LDA run on Sc2Co2RhSn2 (Cm) (remark: doubtful: it includes the strain energy of another functional's geometry) finished: energy of mixing from Sc2Rh3Sn2 and Sc2Co3Sn2 in the R3m structure = 7.109 meV/atom